{"compound": "unsupported 5-cation-layer (111) slab cleaved from ferroelectric o-HfO2 (Pca21)", "system": "polar direction c, 45 Å² surface cell with 1 H⁺ attached to the negative face and 1 F⁻ to the positive face", "method": "r²SCAN+rVV10", "remark": "not checked against measurements", "film-center polar displacement along the bulk polar direction divided by the bulk polar displacement [%]": 102, "size of the in-plane polar shift between the cation and anion sublattices in the middle of the film [Å]": 0.233, "surface-normal component of the polar displacement at mid-thickness (cations vs. anions, toward the positive face) [Å]": 0.180}
{"compound": "unsupported 8-cation-layer (010) slab cleaved from ferroelectric o-ZrO2 (Pca21)", "system": "c as the polar axis, unpassivated", "method": "r²SCAN+rVV10", "remark": "not checked against measurements", "film-center polar displacement along the bulk polar direction divided by the bulk polar displacement [%]": 107, "size of the in-plane polar shift between the cation and anion sublattices in the middle of the film [Å]": 0.311, "abs. OOP polar displacement, cations vs. anions, film center [Å]": 0.000}
{"compound": "unsupported 3-cation-layer (111) slab cleaved from ferroelectric o-Hf0.5Zr0.5O2 (Pca21)", "system": "adsorbed OH⁻/H⁺ pairs at 1 per 45 Å² (anion on the positive face, cation on the negative), alternately stacked Hf and Zr planes, polar direction parallel to c", "method": "r²SCAN+rVV10", "remark": "not checked against measurements", "film-center polar displacement along the bulk polar direction divided by the bulk polar displacement [%]": 108, "size of the in-plane polar shift between the cation and anion sublattices in the middle of the film [Å]": 0.251, "surface-normal component of the polar displacement at mid-thickness (cations vs. anions, toward the positive face) [Å]": 0.189}